Computed values

monoclinic HfO2 in P21/c, La on Hf's site next to a vacancy of O, charge 0, spin 1/2, on the O site with 3 Hf at a mean 2.08 Å, about C1 symmetry, nucleus: O with 4 Hf at 2.12 to 2.29 Å, 2.12 Å from the atom with the most spin
functional: r²SCAN on HSE06 geometries
¹⁷O C_Q: -0.98 MHz
∫(ρ↑ − ρ↓) dV over the atom's Voronoi cell: 0.015 electrons

α-quartz silicon dioxide in P3₂21, nearest-neighbor B_{Si}–Ga_{Si} pair, charge -1, spin 1/2, about C1 symmetry, nucleus: O with 1 B at 1.44 Å and 1 Si at 1.60 Å, 2.3 Å from the atom with the most spin
functional: r²SCAN on HSE06 geometries
¹⁷O C_Q: -5.34 MHz
∫(ρ↑ − ρ↓) dV over the atom's Voronoi cell: 0.093 electrons